Computed values

At the the study of doping limits (r2SCAN, against HSE06's band edges) level, chalcopyrite LISe (I-42d, no. 122) shows an n-type pinning energy below the CBM of -0.158 eV and a p-type pinning energy relative to the VBM of 0.54 eV. According to the study of doping limits (r2SCAN, against HSE06's band edges), CuMg2GaSe4 (I-42m, no. 121) has an n-type pinning energy below the CBM of 0.57 eV, a p-type pinning energy relative to the VBM of 0.61 eV and a lower of the n-type and p-type doping limits of 0.57 eV. According to the study of doping limits (r2SCAN, against HSE06's band edges), SmVO4 (samarium vanadate) (I41/amd, no. 141) has an n-type pinning energy below the CBM of -1.08 eV. At the the study of doping limits (r2SCAN, against HSE06's band edges) level, KBi2CuS4 (Cmc21, no. 36) shows an n-type pinning energy below the CBM of 0.399 eV. At the the study of doping limits (r2SCAN, against HSE06's band edges) level, BaAu2O4 (I41/a) shows an n-type pinning energy below the CBM of -0.36 eV. At the the study of doping limits (r2SCAN+rVV10, against HSE06's band edges) level, MgZrN2 (I41/amd) shows an n-type pinning energy below the CBM of -0.57 eV, a p-type pinning energy relative to the VBM of 1.18 eV and a higher of the two doping limits, each measured into the gap from its band edge of 1.18 eV. At the the study of doping limits (r2SCAN, against HSE06's band edges) level, LiScS2 (R-3m) shows an n-type pinning energy below the CBM of -0.39 eV, a p-type pinning energy relative to the VBM of 0.60 eV and a lower of the n-type and p-type doping limits of -0.39 eV. According to the study of doping limits (r2SCAN, against HSE06's band edges), TlDyTe4 (P4/nbm) has an n-type pinning energy below the CBM of 0.44 eV. According to the study of doping limits (r2SCAN, against HSE06's band edges), Ba2NbN3 (C2/c, no. 15) has an n-type pinning energy below the CBM of -0.46 eV, a p-type pinning energy relative to the VBM of 0.79 eV and a lower of the n-type and p-type doping limits of -0.46 eV. At the the study of doping limits (r2SCAN, against HSE06's band edges) level, K3Tb(PO4)2 (P21/m, no. 11) shows an n-type pinning energy below the CBM of 2.00 eV and a p-type pinning energy relative to the VBM of 0.92 eV. At the the study of doping limits (r2SCAN+rVV10, against HSE06's band edges) level, MgCd2ZnTe4 (I-4, no. 82) shows an n-type pinning energy below the CBM of 0.11 eV, a p-type pinning energy relative to the VBM of -0.04 eV and a lower of the n-type and p-type doping limits of -0.04 eV. At the the study of doping limits (r2SCAN, against HSE06's band edges) level, CaB2C2 (I4/mcm) shows an n-type pinning energy below the CBM of -1.887 eV and a p-type pinning energy relative to the VBM of -0.24 eV. According to the study of doping limits (r2SCAN+rVV10, against HSE06's band edges), palmierite-type strontium orthophosphate has an n-type pinning energy below the CBM of 2.10 eV and a p-type pinning energy relative to the VBM of 0.84 eV. According to the study of doping limits (r2SCAN, against HSE06's band edges), Cu2CdGeSeS3 (Cm, no. 8) has an n-type pinning energy below the CBM of 0.47 eV, a p-type pinning energy relative to the VBM of 0.24 eV and a higher of the two doping limits, each measured into the gap from its band edge of 0.47 eV. According to the study of doping limits (r2SCAN, against HSE06's band edges), LiNbO3-type MgTiO3 (R3c) has an n-type pinning energy below the CBM of 0.56 eV and a p-type pinning energy relative to the VBM of 2.26 eV. At the the study of doping limits (r2SCAN, against HSE06's band edges) level, LaCuCdAs2 (P3m1, no. 156) shows an n-type pinning energy below the CBM of -0.017 eV and a p-type pinning energy relative to the VBM of 0.29 eV.